First-principles data

zircon-type HfSiO$_{4}$, Er at the Si position; HSE (remark: not checked against measurements); ZPL of the conduction-band-to-defect transition (initial charge state 0) 5.61 eV; reorganisation energy λ for electron capture by a centre of charge 0 1.68 eV; mean energy of the phonons coupled to electron capture by a center of charge 0 87 meV; configuration-coordinate crossing-point barrier for electron capture by the 0 charge state 2.29 eV; emission maximum assuming radiative electron capture by a center of charge 0 3.92 eV; FWHM at 300 K of the luminescence from electron capture by a centre of charge 0 0.93 eV
cubic MgZn$_{3}$Se$_{4}$ [P$\bar{4}$3m, No. 215], Sb at the Zn position, ordered alloy; DD-RSH-CAM; zero-phonon line (ZPL) for hole capture at q = 0 2.31 eV; d$_{FC}$ (hole capture, initial charge state 0) 0.78 eV; mean phonon energy E$_{ph}$ for capture of a hole by the 0 charge state 16 meV; lower limit on the Huang–Rhys factor for hole capture by a center of charge 0 48.5; classical barrier for nonradiative hole capture in charge state 0 0.75 eV; vertical emission energy for radiative hole capture by the 0 state 1.53 eV
orthorhombic MgZnO$_{2}$ [Pmc2$_{1}$, No. 26], Co interstitial defect, ordered alloy; r²SCAN with HSE06 band edges (remark: a lower state may be missing; an unsure finite-size correction); zero-phonon line (ZPL) for hole capture at q = +1 2.42 eV; d$_{FC}$ (hole capture, initial charge state +1) 1.46 eV; mean phonon energy E$_{ph}$ for capture of a hole by the +1 charge state 40 meV; lower limit on the Huang–Rhys factor for hole capture by a center of charge +1 36.0; classical barrier for nonradiative hole capture in charge state +1 0.16 eV; emission FWHM at 300 K for hole capture in charge state +1 0.71 eV
tetragonal InAlP$_{2}$ [P$\bar{4}$m2, No. 115], As at the In position; HSE; ZPL of the conduction-band-to-defect transition (initial charge state +1) 1.18 eV; reorganisation energy λ for electron capture by a centre of charge +1 0.22 eV; mean energy of the phonons coupled to electron capture by a center of charge +1 38 meV; lower bound on the Huang–Rhys factor S for electron capture in charge state +1 5.6; configuration-coordinate crossing-point barrier for electron capture by the +1 charge state 1.08 eV; emission maximum assuming radiative electron capture by a center of charge +1 0.96 eV
rhombohedral YOF, P at the Y position; r²SCAN with HSE06 band edges; zero-phonon line (ZPL) for hole capture at q = -2 4.96 eV; d$_{FC}$ (hole capture, initial charge state -2) 1.28 eV; mean phonon energy E$_{ph}$ for capture of a hole by the -2 charge state 62 meV; lower limit on the Huang–Rhys factor for hole capture by a center of charge -2 20.5; classical barrier for nonradiative hole capture in charge state -2 2.66 eV; emission FWHM at 300 K for hole capture in charge state -2 0.73 eV
B4C [Cm], Te on C's site, on the 2a site with 6 B neighbours at a mean 1.74 Å; r²SCAN with HSE06 band edges; zero-phonon line (ZPL) for hole capture at q = 0 2.16 eV; d$_{FC}$ (hole capture, initial charge state 0) 0.65 eV; mean phonon energy E$_{ph}$ for capture of a hole by the 0 charge state 69 meV; classical barrier for nonradiative hole capture in charge state 0 0.87 eV; emission FWHM at 300 K for hole capture in charge state 0 0.54 eV
luzonite Ga$_{3}$AlAs$_{4}$, Cu at the Ga position, ordered alloy; HSE (remark: may be too deep; this method missed its lab check on levels); ZPL of the conduction-band-to-defect transition (initial charge state -1) 0.95 eV; reorganisation energy λ for electron capture by a centre of charge -1 0.17 eV; mean energy of the phonons coupled to electron capture by a center of charge -1 24 meV; lower bound on the Huang–Rhys factor S for electron capture in charge state -1 6.9; configuration-coordinate crossing-point barrier for electron capture by the -1 charge state 0.93 eV; emission maximum assuming radiative electron capture by a center of charge -1 0.79 eV
cubic Al$_{4}$Sb$_{3}$As [P$\bar{4}$3m, No. 215], B interstitial defect, ordered alloy; r²SCAN+rVV10 with HSE06 band edges (remark: a lower state may be missing; a charge may not be stable); zero-phonon line (ZPL) for hole capture at q = 0 0.98 eV; d$_{FC}$ (hole capture, initial charge state 0) 0.45 eV; mean phonon energy E$_{ph}$ for capture of a hole by the 0 charge state 19 meV; lower limit on the Huang–Rhys factor for hole capture by a center of charge 0 23.8; classical barrier for nonradiative hole capture in charge state 0 0.15 eV; emission FWHM at 300 K for hole capture in charge state 0 0.37 eV
CuAu-I GaAlAs$_{2}$, Fe at the Al position, ordered alloy; DD-RSH-CAM (remark: this method missed its lab check on levels); ZPL of the conduction-band-to-defect transition (initial charge state 0) 1.41 eV
monoclinic Al$_{7}$BN$_{8}$ [Cm, No. 8], Re at the B position, ordered alloy; DD-RSH-CAM; ZPL of the conduction-band-to-defect transition (initial charge state +2) 3.33 eV; reorganisation energy λ for electron capture by a centre of charge +2 0.79 eV; mean energy of the phonons coupled to electron capture by a center of charge +2 91 meV; lower bound on the Huang–Rhys factor S for electron capture in charge state +2 8.7; configuration-coordinate crossing-point barrier for electron capture by the +2 charge state 2.04 eV; emission maximum assuming radiative electron capture by a center of charge +2 2.54 eV
monoclinic As$_{2}$Se$_{3}$ [P2$_{1}$/c, No. 14], Si at the Se position, 4e site, 2-fold As coordination, ⟨d⟩ = 2.43 Å; HSE (remark: a charge may not be stable); ZPL of the conduction-band-to-defect transition (initial charge state +1) 1.21 eV; reorganisation energy λ for electron capture by a centre of charge +1 0.55 eV; emission maximum assuming radiative electron capture by a center of charge +1 0.66 eV; FWHM at 300 K of the luminescence from electron capture by a centre of charge +1 0.40 eV
Ga7AlAs8 [F-43m], Re on Al's site, an ordered alloy; r²SCAN with HSE06 band edges; ZPL of the conduction-band-to-defect transition (initial charge state +1) 1.16 eV; reorganisation energy λ for electron capture by a centre of charge +1 0.08 eV; FWHM at 300 K of the luminescence from electron capture by a centre of charge +1 0.15 eV
monoclinic YAl$_{3}$N$_{4}$ [Cm, No. 8], Be at the Al position, chemically ordered alloy, 2a site, 4 N neighbors, mean bond length 1.92 Å; HSE (remark: not checked against measurements); ZPL of the conduction-band-to-defect transition (initial charge state 0) 2.42 eV; reorganisation energy λ for electron capture by a centre of charge 0 0.81 eV; mean energy of the phonons coupled to electron capture by a center of charge 0 64 meV; lower bound on the Huang–Rhys factor S for electron capture in charge state 0 12.5; configuration-coordinate crossing-point barrier for electron capture by the 0 charge state 0.81 eV; emission maximum assuming radiative electron capture by a center of charge 0 1.62 eV
tetragonal GaAlSb$_{2}$ [P$\bar{4}$m2, No. 115], N interstitial defect, ordered alloy; DD-RSH-CAM (remark: a lower state may be missing; this method missed its lab check on levels); ZPL of the conduction-band-to-defect transition (initial charge state 0) 0.58 eV; reorganisation energy λ for electron capture by a centre of charge 0 0.35 eV; mean energy of the phonons coupled to electron capture by a center of charge 0 26 meV; lower bound on the Huang–Rhys factor S for electron capture in charge state 0 13.5; configuration-coordinate crossing-point barrier for electron capture by the 0 charge state 0.04 eV
InAl7N8 [Cm], Ce on Al's site, an ordered alloy, on the 2a site with 4 N neighbours at a mean 1.91 Å; r²SCAN with HSE06 band edges (remark: not checked against measurements); zero-phonon line (ZPL) for hole capture at q = 0 2.60 eV; d$_{FC}$ (hole capture, initial charge state 0) 0.61 eV; mean phonon energy E$_{ph}$ for capture of a hole by the 0 charge state 78 meV; lower limit on the Huang–Rhys factor for hole capture by a center of charge 0 7.8; classical barrier for nonradiative hole capture in charge state 0 1.64 eV; emission FWHM at 300 K for hole capture in charge state 0 0.54 eV
cubic Mg$_{3}$CdTe$_{4}$ [P$\bar{4}$3m, No. 215], Cu at the Cd position, ordered alloy; HSE (remark: this method missed its lab check on levels); ZPL of the conduction-band-to-defect transition (initial charge state 0) 2.07 eV; reorganisation energy λ for electron capture by a centre of charge 0 0.25 eV; mean energy of the phonons coupled to electron capture by a center of charge 0 25 meV; lower bound on the Huang–Rhys factor S for electron capture in charge state 0 9.9; configuration-coordinate crossing-point barrier for electron capture by the 0 charge state 3.30 eV; emission maximum assuming radiative electron capture by a center of charge 0 1.82 eV